Interstitial As in rhombohedral YOF (R-3m) was studied in r2SCAN (remark: the guest may have taken a host atom's site), where its Q_Bader(As), q = +5 equals 2.82 e, its Q_Bader(As), q = +3 equals 1.80 e and its Q_Bader(As), q = -3 equals -1.66 e.

Within r2SCAN, As on Ga's site in β-Ga2O3 (C2/m) (on the 4i site with 6 O neighbours at a mean 2.00 Å) is found to have a Q_Bader(As), q = +2 of 2.86 e and a Q_Bader(As), q = 0 of 1.81 e.

Interstitial As in 3R-MoS2 (R3m) was studied in r2SCAN+rVV10, where its Q_Bader(As), q = +3 equals 1.07 e, its Q_Bader(As), q = +2 equals 0.91 e and its Q_Bader(As), q = -1 equals 0.11 e.